First-principles data

1. substitutional As on the Ga site near the interface of Al$_2$O$_3$ on cation-terminated In$_{0.5}$Ga$_{0.5}$As(001), d = 3.1 Å into In$_{0.5}$Ga$_{0.5}$As, measured from interface 1 (Al$_2$O$_3$ on the upper, cation-terminated (001) face of In$_{0.5}$Ga$_{0.5}$As): HSE06 (remark: one site in one model; this method missed its lab check) transition level above valence band of In0.5Ga0.5As (+2/+1) 0.23 eV
2. V_Ga near the interface of pseudomorphic In$_{0.5}$Ga$_{0.5}$As on InP(001), 2.3 Å inside the In$_{0.5}$Ga$_{0.5}$As layer from interface no. 1, 4-fold As coordination: r2SCAN (remark: one site in one model; a metastable level in HSE06; the defect moves or rebonds away from this site; not converged with the cell's size; the same calculation in HSE06 missed its lab check) transition level above valence band of In0.5Ga0.5As (-1/-2) 0.09 eV